Calculated properties

Task: estimate the r2SCAN+rVV10 result for BaSrTeSe (R3m).
Answer: root-mean-square displacement of selenium along the c axis at 298 K 0.107 Å and rms vibrational amplitude of selenium in a direction perpendicular to c at 298 K 0.106 Å

Task: estimate the r2SCAN+rVV10 result for orthorhombic ScInS₃ (Cmc2₁).
Answer: square root of the per-axis mean-square displacement (MSD) of Sc at 0 K 0.049 Å, square root of the per-axis mean-square displacement (MSD) of In at 0 K 0.043 Å and square root of the per-axis mean-square displacement (MSD) of S at 0 K 0.053 Å